DFT results

Compound  Space group  Theory  Result
PtNiGeSi  P4mm  PBEsol  stiffness matrix element C13 127.6 GPa; stiffness matrix element C33 356.3 GPa; stiffness matrix element C44 75.60 GPa
InGaSeTe  R3m  PBE+D3(BJ)  stiffness matrix element C13 12.14 GPa; stiffness matrix element C33 34.45 GPa; stiffness matrix element C44 11.10 GPa; ν_H 0.248
CoAgSb2  P-3m1  LDA  stiffness matrix element C13 81.15 GPa; stiffness matrix element C33 161.4 GPa; stiffness matrix element C44 43.60 GPa; ν_H 0.341; polycrystalline longitudinal sound velocity 4.271 km/s; transverse elastic wave velocity in the polycrystal 2.100 km/s
GaAlB2N4  P3m1  PBE  stiffness matrix element C13 101.2 GPa; stiffness matrix element C33 637.9 GPa; stiffness matrix element C44 121.1 GPa; ν_H 0.267; Vickers hardness H_V from an empirical formula 19.56 GPa; polycrystalline longitudinal sound velocity 9.820 km/s
ordered Sn0.5Si0.5C  P6_3mc  PBE  stiffness matrix element C13 56.18 GPa; stiffness matrix element C33 386.0 GPa; stiffness matrix element C44 97.75 GPa
WSiC2  R3m  PBE  stiffness matrix element C13 115.5 GPa; stiffness matrix element C33 437.5 GPa; stiffness matrix element C44 82.65 GPa; ν_H 0.277; polycrystalline longitudinal sound velocity 6.710 km/s; transverse elastic wave velocity in the polycrystal 3.726 km/s
MgZnSe2  P63mc  PBE  stiffness matrix element C13 31.91 GPa; stiffness matrix element C33 89.31 GPa; stiffness matrix element C44 16.63 GPa
ordered Ta0.5Nb0.5N  P-6m2  PBEsol  stiffness matrix element C13 189.3 GPa; stiffness matrix element C33 676.3 GPa; stiffness matrix element C44 221.5 GPa